{"compound": "SbAsSe2Te", "system": "sheet", "method": "GGA-PBE", "remark": "doubtful", "ionization potential [eV]": 4.68}